{"compound": "beta-silicon nitride", "space_group": "P6₃/m", "system": "interstitial Ta atom (Taᵢ), charge state +2, total spin 3/2, approximate point group S₆", "method": "HSE06", "net spin on all the N atoms [electrons]": 0.52, "net spin on all the Si atoms [electrons]": 0.24, "net spin on all the Ta atoms [electrons]": 2.25}